Computed values

Formula; Case; Method; Remark; Longitudinal surface stress along the 7.29 Å edge of the surface cell (negative if compressive) [N/m]; τ_⊥ (surface stress normal to the 7.29 Å cell edge, tension positive) [N/m]; Magnitude of the shear component of the surface stress along the 7.29 Å axis [N/m]
a free-standing (111) film of 5 cation layers cut from monoclinic (P21/c) Hf0.5Zr0.5O2; Hf and Zr in alternate planes, with 2 × (O replaced by NH) on each face per 49 Å² cell; r2SCAN+rVV10; not checked against measurements; 3.95; 1.75; 1.44